Calculated properties

We ran ωB97M-V on the gas-phase reaction CH3F → CHF + H2 (remark: this method missed its lab check on main-group barriers) and found that its ΔH‡_298 (single step) is 396.4 kJ/mol and its single-step activation entropy at 298 K and 1 bar is 22 J/(mol K).

We ran PW6B95-D3(BJ)//ωB97X-D3(BJ) on HfCl4 + Si2H6 → Hf(SiH3)Cl3 + SiH3Cl (silylation, gas phase) (remark: not checked against measurements) and found that its enthalpy of activation at 298 K (singlet pathway, from separated reactants) is 134.6 kJ/mol.

We ran CCSD(T)//PBE0-D3(BJ) on the gas-phase reaction Ga(nPr)3 → GaH(nPr)2 + propene (remark: the same calculation in ωB97M-V missed its lab check) and found that its ΔH^‡(298 K), single step is 134.5 kJ/mol.

We ran r2SCAN-D4//ωB97X-D3(BJ) on the gas-phase reaction Si(CH3)3(N(CH3)2) + SiCl(OSiH3)3 → SiCl(CH3)3 + Si(OSiH3)3(N(CH3)2) (second reactant: a molecular model of a chloride; surface modeled: silica) (remark: not checked against measurements; part of the path wasn't followed, so the barrier may be higher) and found that its enthalpy of activation at 298 K (singlet pathway, from separated reactants) is 95.3 kJ/mol.

When the gas-phase ligand exchange Ni(CH2CHCH2)Cp + Zn(C2H5)2 → Ni(C2H5)Cp + Zn(CH2CHCH2)(C2H5) is calculated with PW6B95-D3(BJ)//ωB97X-D3(BJ) (remark: not checked against measurements; the saddle lies below the separated products), the enthalpy of activation at 298 K (singlet pathway, from separated reactants) is 5.2 kJ/mol.

We ran optB88-vdW//PBE0-D3(BJ) on the gas-phase reaction SiI3N(CH3)2 → CH3NCH2 + SiHI3 (remark: the same calculation in ωB97M-V missed its lab check on main-group barriers) and found that its ΔH‡_298 (single step) is 260.9 kJ/mol.

When the gas-phase reaction HfCl3(NiPr2) → HfCl3(NHiPr) + propene is calculated with ωB97M(2)//PBE0-D3(BJ) (remark: not checked against measurements), the ΔH^‡(298 K), single step is 281.5 kJ/mol.

We ran r2SCAN-D4//PBE0-D3(BJ) on the gas-phase reaction MoF4 + NH3 → MoF3(NH2) + HF (remark: not checked against measurements; the saddle lies below the separated products; the barrier from the reactants' complex may be much higher) and found that its enthalpy of activation at 298 K (one step, relative to separated reactants) is 16.8 kJ/mol.

We ran ωB97M-V//PBE0-D3(BJ) on the gas-phase reaction InMe2(OiPr) + NH3 → InMe(NH2)(OiPr) + CH4 (remark: not checked against measurements; the barrier from the reactants' complex may be much higher) and found that its enthalpy of activation at 298 K (one step, relative to separated reactants) is 86.5 kJ/mol, its one-step Gibbs free energy barrier at 298 K and 1 bar relative to the separated reactants is 134 kJ/mol, its one-step Gibbs free energy barrier at 500 K and 1 bar relative to the separated reactants is 167 kJ/mol and its one-step Gibbs free energy barrier at 700 K and 1 bar relative to the separated reactants is 199 kJ/mol.

We ran r2SCAN-D4//PBE0-D3(BJ) on the gas-phase reaction SiH2Cl2 → SiHCl + HCl (remark: not checked against measurements; the saddle lies below the separated products) and found that its ΔH^‡(298 K), single step is 278.3 kJ/mol.

When the gas-phase reaction CoCp(CO) + Si(NH2)4 → CoH(NHSi(NH2)3)Cp(CO) (second reactant: a molecular model of an amino group; surface modeled: silicon nitride) is calculated with PBE0-D3(BJ)//ωB97X-D3(BJ) (remark: not checked against measurements), the enthalpy of activation at 298 K (singlet pathway, from separated reactants) is 95.8 kJ/mol.

When AlH(CH3)2 + SiH2Cl2 → Al(SiHCl2)(CH3)2 + H2 (silylation, gas phase) is calculated with PBE0-D3(BJ)//ωB97X-D3(BJ) (remark: not checked against measurements), the enthalpy of activation at 298 K (singlet pathway, from separated reactants) is 73.7 kJ/mol.

When the gas-phase oxidative addition RhCp(CO) + CH3CH2I → Rh(C2H5)CpI(CO) is calculated with PW6B95-D3(BJ)//ωB97X-D3(BJ) (remark: the same calculation in ωB97M-V missed its lab check on activation energies; backside and radical paths weren't searched), the enthalpy of activation at 298 K (singlet pathway, from separated reactants) is -27.2 kJ/mol.

We ran ωB97M-V//ωB97X-D3(BJ) on the gas-phase reaction Si(OCH3)3(CH2CH2CH3) + Si(OH)3(Si(OH)3) → Si(OCH3)2(Si(OH)3)(CH2CH2CH3) + Si(OH)3(OCH3) (second reactant: a molecular model of an oxygen vacancy, which is an Si-Si bond; surface modeled: silica) (remark: not checked against measurements) and found that its enthalpy of activation at 298 K (singlet pathway, from separated reactants) is 112.4 kJ/mol.

When the gas-phase reaction NbF5 + CH3OH → Nb(CH3O)F4 + HF is calculated with PBE0-D3(BJ)//ωB97X-D3(BJ) (remark: the same calculation in ωB97M-V missed its lab check on activation energies; the saddle lies below the separated products), the enthalpy of activation at 298 K (singlet pathway, from separated reactants) is -3.3 kJ/mol.

When MoCl5 + SiHCl3 → Mo(SiCl3)Cl4 + HCl (silylation, gas phase) is calculated with r2SCAN-D4//ωB97X-D3(BJ) (remark: not checked against measurements), the activation enthalpy ΔH‡ at 298 K for the doublet pathway from isolated reactants is 97.8 kJ/mol.

We ran PBE0-D3(BJ) on the gas-phase reaction Ru(Me-amd)2(CO)2 + H2 → RuH(Me-amd)(CO)2 + HMe-amd (Me-amd: N,N'-dimethylacetamidinato) (remark: not checked against measurements; oxidative addition wasn't searched) and found that its enthalpy of activation at 298 K (one step, relative to separated reactants) is 92.6 kJ/mol and its activation entropy ΔS‡ at 298 K and 1 bar, elementary step, referenced to the isolated reactants is -121 J/(mol K).

When the gas-phase reaction PdCp(allyl) + H2O → PdCp(OH) + propene is calculated with ωB97M-V//PBE0-D3(BJ) (remark: not checked against measurements; the saddle lies below the separated products; the products need a change of spin; the barrier from the reactants' complex may be much higher), the enthalpy of activation at 298 K (one step, relative to separated reactants) is 103.7 kJ/mol, the one-step Gibbs free energy barrier at 298 K and 1 bar relative to the separated reactants is 148 kJ/mol, the one-step Gibbs free energy barrier at 500 K and 1 bar relative to the separated reactants is 179 kJ/mol and the one-step Gibbs free energy barrier at 700 K and 1 bar relative to the separated reactants is 209 kJ/mol.

When the gas-phase reaction HfCpCl3 + SiH3OH → Hf(OSiH3)Cl3 + CpH (second reactant: a molecular model of a lone silanol, in its smallest model; surface modeled: silica) is calculated with PW6B95-D3(BJ)//ωB97X-D3(BJ) (remark: not checked against measurements), the enthalpy of activation at 298 K (singlet pathway, from separated reactants) is 70.4 kJ/mol.

When the gas-phase reaction Ti(NMe2)3(OEt) → TiH(NMe2)3 + MeCHO is calculated with r2SCAN-D4//PBE0-D3(BJ) (remark: not checked against measurements; the saddle lies below the separated products), the ΔH^‡(298 K), single step is 221.2 kJ/mol.

When the gas-phase reaction Rh(CH2CHCH2)3 + H2O2 → Rh(CH2CHCH2)2(OOH) + CH3CHCH2 is calculated with ωB97M-V//ωB97X-D3(BJ) (remark: this method missed its lab check on activation energies), the enthalpy of activation at 298 K (singlet pathway, from separated reactants) is 41.1 kJ/mol.

When the gas-phase silylation Ni(CH2CHCH2)Cp + SiH4 → Ni(CH2CHCH2)(SiH3) + CpH is calculated with ωB97M-V//ωB97X-D3(BJ) (remark: not checked against measurements; the saddle lies below the separated products; part of the path wasn't followed, so the barrier may be higher), the enthalpy of activation at 298 K (singlet pathway, from separated reactants) is 117.7 kJ/mol.

We ran PW6B95-D3(BJ)//ωB97X-D3(BJ) on the gas-phase oxidative addition RhCp + NH3 → RhH(NH2)Cp (remark: the same calculation in ωB97M-V missed its lab check on activation energies) and found that its transition-state enthalpy relative to the separated reactants at 298 K for the triplet pathway is 19.0 kJ/mol.

We ran ωB97M(2)//PBE0-D3(BJ) on the gas-phase reaction BBr3 + HF → BFBr2 + HBr (remark: not checked against measurements; the barrier from the reactants' complex may be much higher) and found that its enthalpy of activation at 298 K (one step, relative to separated reactants) is 59.8 kJ/mol.

We ran PBE0-D3(BJ) on the gas-phase reaction SnMe3(O2CH) → SnHMe3 + CO2 (remark: not checked against measurements) and found that its ΔH^‡(298 K), single step is 152.4 kJ/mol and its single-step entropy of activation, ΔS‡, at 298 K and 1 bar is -5 J/(mol K).

When the gas-phase reaction SiH3OH → SiH2O + H2 is calculated with RPBE//PBE0-D3(BJ) (remark: the same calculation in ωB97M-V missed its lab check on main-group barriers), the ΔH‡_298 (single step) is 240.0 kJ/mol.

When the gas-phase reaction SiMe(NMe2)3 + H2O → SiMe(NMe2)2(OH) + HNMe2 is calculated with PBE0-D3(BJ) (remark: not checked against measurements; the barrier from the reactants' complex may be much higher), the enthalpy of activation at 298 K (one step, relative to separated reactants) is 87.4 kJ/mol and the activation entropy ΔS‡ at 298 K and 1 bar, elementary step, referenced to the isolated reactants is -170 J/(mol K).

We ran PW6B95-D3(BJ)//ωB97X-D3(BJ) on gas-phase H2O activation by Co(CO)3 through oxidative addition to yield CoH(OH)(CO)3 (remark: the same calculation in ωB97M-V missed its lab check on activation energies) and found that its activation enthalpy ΔH‡ at 298 K for the doublet pathway from isolated reactants is 106.3 kJ/mol.

We ran r2SCAN-D4//PBE0-D3(BJ) on the gas-phase reaction SiH2F2 → SiHF + HF (remark: the same calculation in ωB97M-V missed its lab check on main-group barriers; the saddle lies below the separated products) and found that its ΔH‡_298 (single step) is 358.4 kJ/mol.

When the gas-phase reaction Mg(OMe)2 → MgH(OMe) + HCHO is calculated with r2SCAN-D4//PBE0-D3(BJ) (remark: not checked against measurements; the saddle lies below the separated products), the ΔH^‡(298 K), single step is 161.0 kJ/mol.

We ran ωB97M(2)//PBE0-D3(BJ) on the gas-phase reaction AlCl2(NHEt) → AlCl2(NH2) + C2H4 (remark: not checked against measurements) and found that its ΔH^‡(298 K), single step is 323.3 kJ/mol.

We ran ωB97M-V//ωB97X-D3(BJ) on the gas-phase silylation TiCpCl3 + SiH4 → Ti(SiH3)Cl3 + CpH (remark: not checked against measurements) and found that its enthalpy of activation at 298 K (singlet pathway, from separated reactants) is 272.8 kJ/mol.